r²SCAN gives an O atom (bonded to 3 In and 1 Zn; 3.86 Å from the defect) at an O vacancy with one H 2.3 Å away (charge -1; as H on metal; the missing O was bonded to 1 In and 3 Zn; the metals nearest to the vacant site are In at 1.9 Å, Zn at 2.0 Å, Zn at 2.2 Å, Zn at 2.2 Å and In at 3.0 Å) in amorphous indium-zinc oxide (1:1 In:Zn) (remark: not checked against measurements; a learned potential made the glass; it may ionize in a larger cell; metals trap two of the electrons, and in HSE06 such forms are almost never as stable as charge +1; without the cell's charged background, about 0.2 eV higher per unit of positive charge; with the core hole its sign may differ) an initial-state O 1s binding-energy shift (relative to its element's mean in the defect-free film) of -0.02 eV and an initial-state O 1s binding-energy shift (relative to the same atom without the defect) of -0.06 eV.